Simulation summary

Q: What does r²SCAN+U give for Co$_{2}$Mn$_{3}$O$_{8}$ [Pmn2$_{1}$]?
A: The electrons per atom (filled shells, Co 3d) is 7.1, the band centre from the valence band top (filled shells, Co 3d) is -2.65 eV, the electrons per atom (filled shells, Mn 3d) is 4.8, the band centre from the valence band top (filled shells, Mn 3d) is -4.36 eV, the electrons per atom (filled shells, O 2p) is 5.0 and the band centre from the valence band top (filled shells, O 2p) is -3.64 eV.